DFT results

With TASK, we obtain for the (10-10) surface of TiPt2Ga in P63/mmc (10.9 Å film) a work function of 3.87 eV.
Calculations on the (010) facet of LaCo₂Zn₅ in Immm, No. 71 (10.8 Å thick film) with HSE yield a work function of 3.83 eV.
Calculations on the (001) surface of IrPt in I41/amd (11.6 Å film) with r²SCAN yield a work function of 5.71 eV.
Calculations on the (100) surface of ScNiC2 in P4/nmm (10.0 Å film) with r²SCAN+rVV10 yield a work function of 3.83 eV.
With GGA-PBEsol, we obtain for the (101) facet of TaNb₂Si₂ in P4/mbm, No. 127 (12.3 Å thick film) a work function of 3.97 eV.
Calculations on the (010) facet of Sr₃NiAu in C2/m, No. 12 (8.2 Å thick film) with r²SCAN yield a work function of 2.49 eV.
Calculations on the (010) facet of Mg₂Ir₃Zn₃ in Amm2, No. 38 (17.8 Å thick film) with r²SCAN yield a work function of 4.57 eV.
With optB88-vdW, we obtain for the (110) surface of SnCoGe in F-43m (10.4 Å film) a work function of 4.48 eV.
Calculations on the (110) facet of RuCuAl₃ in I4mm, No. 107 (8.8 Å thick film) with MVS yield a work function of 4.46 eV.
Calculations on the (110) facet of YScRuAg in P4mm, No. 99 (11.7 Å thick film) with TASK yield a work function of 3.21 eV.
Calculations on I substituting for Te (next to 3 Ti) in a sheet of ZrTi3Te8 (1 in 24) with r²SCAN (remark: doubtful) yield a work function of 4.85 eV.
With LDA, we obtain for the (010) surface of Rb2TiF5 in Immm (12.6 Å film) a work function of 2.29 eV.